PBEsol run on NiSi2 (Fm-3m), neutral Si vacancy, 24-atom cell, Si-rich finished: formation enthalpy = 1.03 eV